{"formula": "Hg1 Se1", "sg": "P3_221", "xc": "GGA-PBEsol", "calculated band-gap energy [eV]": 1.05, "experiment": "Hg1 Se1 (F-43m): band gap = 0.0 eV (zero-gap material)"}
{"formula": "Co8 Cu1 Nb1 Ti2", "sg": "Pmm2", "case": "under biaxial strain of +2% in the (001) plane, other dimensions fixed", "xc": "MS2", "electronic density of states near the Fermi level (within about 0.4 eV) [states/eV per atom]": 1.313}
{"formula": "C1 Ge4 Si5", "sg": "R3m", "case": "+1% [1-100] uniaxial strain", "xc": "GGA-PBEsol", "electronic density of states near the Fermi level (within about 0.2 eV) [states/eV per atom]": 0.081, "strain energy [meV/atom]": 0.730, "uniaxial stress (tension positive) [GPa]": 1.203}
{"formula": "S1 Se2 Sn5 Te2", "sg": "Imm2", "case": "(100) in-plane biaxial strain of +2%", "xc": "GGA-PBEsol", "a-axis lattice constant [angstrom]": 4.210, "length of lattice vector b [angstrom]": 6.196, "c lattice constant [angstrom]": 21.80, "ρ [g/cm^3]": 6.068, "average nearest-neighbour interatomic distance [angstrom]": 2.932, "shortest S–neighbor distance in the first coordination shell [angstrom]": 2.819}
{"formula": "Ba2 O6 Ti1 Zr1", "sg": "P4/mmm", "case": "-1% [110] uniaxial strain", "xc": "GGA-PBE", "a-axis lattice constant [angstrom]": 4.137, "c lattice constant [angstrom]": 8.254, "ρ [g/cm^3]": 5.991, "average nearest-neighbour interatomic distance [angstrom]": 2.197, "shortest Ba–neighbor distance in the first coordination shell [angstrom]": 2.861, "largest Ba–ligand distance in the first coordination shell [angstrom]": 2.984}
{"formula": "C3 Ge2", "sg": "R-3m", "case": "under 1.5 GPa", "xc": "rVV10", "relative change in volume ΔV/V0 [%]": -1.625}
{"formula": "SiGe", "sg": "P3m1", "case": "+1.5% uniaxial strain along [0001]", "xc": "PET-OMat-S (machine-learned potential)", "V/N [Å3/atom]": 22.2}
{"formula": "C4 Si3 Ti1", "sg": "P3m1", "case": "(0001) in-plane biaxial strain of +0.8%", "xc": "GGA-PBE", "strain energy [meV/atom]": 1.986, "mean in-plane stress σ∥ (positive = tensile) [GPa]": 3.691}
{"formula": "Ge5Sn7", "sg": "Pmm2", "xc": "AM05", "electronic density of states near the Fermi level (within about 0.4 eV) [states/eV per atom]": 0.087}
{"formula": "K2 La1 Sc1 Te4", "sg": "C2/m", "xc": "MACE-MPA-0+D3(BJ) (machine-learned potential)", "remark": "without LO-TO splitting", "top zone-centre optical mode [cm⁻¹]": 191}
{"formula": "zinc-blende CdSe", "xc": "HSE", "calculated minimum direct band gap [eV]": 1.234, "experiment": "band gap = 1.7 eV (sphalerite, 300 K, direct)"}
{"formula": "Hf1 O9 Pb3 Ti2", "sg": "Cmmm", "xc": "DFT-LDA", "ρ [g/cm^3]": 9.283, "average nearest-neighbour interatomic distance [angstrom]": 2.076, "a-axis lattice constant [angstrom]": 5.586, "length of lattice vector b [angstrom]": 16.75, "c lattice constant [angstrom]": 3.975, "average distance from the Hf site to its 6 nearest neighbors [angstrom]": 2.030}